DFT results

Boltzmann equation in r2SCAN predicts that chalcopyrite CuBSe2 has a r2SCAN BTE coherent share of κ_lat at 300 K of 3.00 %, a lattice thermal conductivity anisotropy ratio κ_max/κ_min at 300 K (BTE, r2SCAN) of 1.15, a smallest eigenvalue of the κL tensor at 300 K (r2SCAN-BTE) of 6.92 W/m-K, a mean phonon Γ/ω at 300 K (r2SCAN BTE) of 1.40 % and an average lattice thermal conductivity at 300 K (r2SCAN) of 7.26 W/m-K.